When tetragonal (P42/nmc) ZrO2 with Nd on 6.25% of the cation sites and compensating vacancies on 1.56% of the O sites (clamped to the polar phase's (001) plane at 0% biaxial strain, in its own lowest orientation, one quasi-random Zr30Nd2O63 cell) is calculated with r2SCAN+rVV10, the crystal volume per cation-sublattice site is 34.42 Å³ and the mean biaxial stress (tension positive) is 1.4 GPa. We ran r2SCAN+rVV10 on B1-phase GaN with Zn occupying 12.5% and Ge occupying 12.5% of cation sites (zero stress, one Ga36Zn6Ge6N48 special quasirandom structure (SQS)) and found that its crystal volume per cation-sublattice site is 18.76 Å³. When an O atom (bonded to 2 In and 1 Ga; 2.87 Å from the defect) (the higher in coupling of 2 such) at interstitial H (charge -1; as H on metal; nearest metals Ga at 1.6 Å, In at 2.1 Å, In at 2.6 Å, In at 3.2 Å and In at 3.5 Å) in amorphous indium gallium oxide with an atomic In:Ga ratio of 2:1 is calculated with r2SCAN (remark: such values missed their lab check; a learned potential made the glass; usually not the lowest form at this charge), the ¹⁷O quadrupole coupling constant (C_Q) is 5.24 MHz and the asymmetry ηQ of the quadrupole coupling tensor is 0.77. We ran r2SCAN+rVV10 on a slab of hexagonal wurtzite AlN(0001) in contact on both sides with the (0001) surface of short-circuited ruthenium electrodes (8 cation planes thick, hcp Ru strained to fit the film, abrupt single-domain model, with 1/3 N added for each outermost cation at its top interface, polarized away from the top interface) (remark: not checked against measurements; sensitive to the k-mesh in the reference capacitor) and found that its n-type Schottky barrier shift at the top interface with respect to the stoichiometric case is -0.53 eV.